Simulation summary

| crystal | space group | functional | calculated band gap [eV] |
|---|---|---|---|
| Hf3ZrO8 | P1 | DFT (PBE) | 4.09 |